| Crystal | System | Theory | Remark | Isotropic ⁸⁹Y hyperfine coupling a [MHz] | Axial ⁸⁹Y hyperfine coupling b (A∥ = a + 2b) [MHz] |
|---|---|---|---|---|---|
| cubic Y2O3 | Zr_Y–v_Y center, charge -1, spin 1/2, on the Y site with 6 O at a mean 2.28 Å and the Y site with 6 O at a mean 2.28 Å, about C1 symmetry, nucleus: Y with 6 O at 2.11 to 2.40 Å, 2.4 Å from the atom with the most spin | HSE06 hybrid DFT | this charge is never the stable one; the isotropic part lacks core polarization | 5.28 | -0.71 |